| formula | symmetry | method | result |
|---|---|---|---|
| trigonal Gd₂O₂Se (gadolinium oxyselenide) | P-3m1 | DFT (r2SCAN) | average phonon frequency of the Gd atoms 135 cm^-1; average phonon frequency of the O atoms 387 cm^-1; average phonon frequency of the Se atoms 149 cm^-1 |
| monoclinic B₃AsO₆ | C2 | DFT (r2SCAN) | average phonon frequency of the B atoms 889 cm^-1; average phonon frequency of the As atoms 216 cm^-1; average phonon frequency of the O atoms 558 cm^-1 |